At the DFT-r2SCAN level, Lu₃NbO₇ (C222₁) shows a compression modulus of 159 GPa.
At the r2SCAN+rVV10 level, RbAgSe4 (P212121) shows a magnetic moment per atom of 0.00 μB/atom.
According to DFT-r2SCAN, a neutral niobium monovacancy in LaNb₇O₁₂ (P2₁/c) has a net magnetic moment of the vacancy supercell relative to the pristine supercell of 1 Bohr magnetons.
At the HSEsol level, ZrNbO₄F (Cc) shows a formation enthalpy of -3.26 eV/atom.
According to DFT-r2SCAN, ScZr₂N₂ (R-3m) has a compression modulus of 170 GPa.
According to DFT-r2SCAN, K₂TiSi₃O₉ (R3) has a compression modulus of 50 GPa.
At the DFT-r2SCAN level, Mg2InPN4 (Pmn21) shows a G-modulus of 84 GPa and an E-modulus of 213 GPa.
At the the study of a defect (r2SCAN, against HSE06's band edges) level, a zinc-for-germanium substitution in ordered Ge₀.₁₈₇₅Si₀.₈₁₂₅ (P1) shows a mid-gap defect formation energy in the most favourable chemical-potential limit of 1.74 eV.